SiO2: α-quartz with 1 F and 2 H added, in charge state −1, structure 3d441f; PBEsol; energy from the start: -0.55 eV
ThNi2B2C (I4/mmm), (112) surface; PET-MAD; adsorption energy of whole CH4 by a learned potential, which relaxed the structures: -0.45 eV; energy of CH4's fragments side by side by a learned potential, which relaxed the structures: 0.04 eV
orthorhombic SnGaZr (Cmmm); r²SCAN; energy of formation: -0.47 eV per atom
Si–Si dimer bearing H3C– on the left atom and –OCH3 on the right; PBE; strain and crowding energy: 0.23 eV per dimer; ionisation energy: 3.64 eV